Computed values

Formula, Space group, System, Theory, Remark, me* [mₑ]
NaFeClBr3, P1, on the lattice of AgFeClBr3, PBEsol, doubtful, 8.67
S (elemental sulfur), #15, under +3% shear between [010] and [001], TM, -, 0.54
InTlNa2I4, #74, -, HSE06, -, 0.45
IrNbCa2O6, #225, -, HSE06, -, 0.96